First-principles data

InTi2F8 [Immm, #71] was studied in r2SCAN+U, where its density of states at the Fermi level equals 0.16 per eV per atom.